First-principles data

| compound | symmetry | system | observed | theory | remark | result |
|---|---|---|---|---|---|---|
| CuO | P42/mmc | - | - | r2SCAN | - | computed min. direct gap 0.83 eV |
| inverse spinel magnesium gallium oxide | Imma | - | MgGa2O4 (spinel, Fd-3m): density = 5.298 g/cm³ (X-ray density) | r2SCANh | - | computed min. direct gap 4.43 eV; crystallographic density Dx 5.40 g cm⁻³; formation energy ΔEcp relative to the most competing phases 6 meV atom⁻¹ |
| Sr2NiMoO6 | C2/m | - | - | HSE06 | - | computed min. direct gap 3.61 eV; crystallographic density Dx 5.84 g cm⁻³; formation energy ΔEcp relative to the most competing phases -6 meV atom⁻¹ |
| double perovskite CaBa2TeO6 | - | - | - | HSE06 | - | computed min. direct gap 5.32 eV |
| TaSn4Hg3Ag8Se16 | P1 | - | - | HSE06 | - | computed min. direct gap 0.47 eV |
| NbKS2 | P63/mmc | - | - | r2SCANh | - | computed min. direct gap 1.75 eV; computed SOC-corrected band gap 1.40 eV; crystallographic density Dx 4.07 g cm⁻³; formation energy ΔEcp relative to the most competing phases -5 meV atom⁻¹ |
| ZrCaGe2O7 | C2 | - | - | HSE06 | - | computed min. direct gap 6.05 eV; computed SOC-corrected band gap 6.05 eV; crystallographic density Dx 4.36 g cm⁻³; formation energy ΔEcp relative to the most competing phases -16 meV atom⁻¹ |
| ScAlF6 | Fm-3m | - | - | HSE06 | - | computed min. direct gap 9.22 eV |
| Na3AlP2 | Ibam | - | - | HSE06 | - | computed min. direct gap 2.43 eV |
| TiSrSi2O7 | Cmcm | - | - | HSE06 | - | computed min. direct gap 5.89 eV; computed SOC-corrected band gap 5.81 eV; crystallographic density Dx 3.65 g cm⁻³; formation energy ΔEcp relative to the most competing phases 15 meV atom⁻¹ |
| BeHg3Te4 | I-42m | - | - | HSE06 | - | computed min. direct gap 0.87 eV |
| Au2HgGeSeS3 | Cm | - | - | HSE06 | - | computed min. direct gap 1.19 eV; computed SOC-corrected band gap 1.12 eV |
| SnSb2Te4 | R-3m | - | - | HSE06 | - | computed min. direct gap 0.55 eV |
| La2SbH3 | P-3m1 | - | - | HSEsol | - | computed min. direct gap 1.57 eV; crystallographic density Dx 6.24 g cm⁻³; formation energy ΔEcp relative to the most competing phases 12 meV atom⁻¹ |
| MgCu2GeTe4 | I-42m | - | - | HSE06 | - | computed min. direct gap 0.94 eV; computed SOC-corrected band gap 0.66 eV |
| Gd11ScAl20O48 | F222 | - | - | HSE06 | - | computed min. direct gap 5.89 eV; computed SOC-corrected band gap 5.87 eV |
| V6RuBiSr4O22 | P1 | - | - | HSE06 | - | computed min. direct gap 2.05 eV |
| ordered Mg0.5625Hg0.4375O | C2/m | ISPIN = 1 | - | B3LYP | - | computed min. direct gap 3.79 eV; crystallographic density Dx 7.11 g cm⁻³ |
| SnCsS3 | P-1 | - | band gap = 2.44 eV (triclinic) | HSE06 | - | computed min. direct gap 2.87 eV |
| praseodymium oxysulphide | P-3m1 | - | - | HSE06 | 4f levels left out | computed min. direct gap 4.52 eV; computed SOC-corrected band gap 3.86 eV |
| Sc3CrO6 | R-3 | - | - | HSE06 | - | computed min. direct gap 5.04 eV; crystallographic density Dx 4.16 g cm⁻³; formation energy ΔEcp relative to the most competing phases -10 meV atom⁻¹ |
| MnZr7P16O56 | P-1 | - | - | PBE0 | - | computed min. direct gap 4.27 eV; crystallographic density Dx 3.00 g cm⁻³; formation energy ΔEcp relative to the most competing phases 17 meV atom⁻¹ |
| LiC5H3O4N2·H2O | P1 | - | - | HSE06 | - | computed min. direct gap 4.38 eV; crystallographic density Dx 1.54 g cm⁻³; formation energy ΔEcp relative to the most competing phases 82 meV atom⁻¹ |
| ordered GeTe0.5Se0.5 | R-3m | - | - | HSE06 | - | computed min. direct gap 0.52 eV; crystallographic density Dx 6.03 g cm⁻³; formation energy ΔEcp relative to the most competing phases 90 meV atom⁻¹ |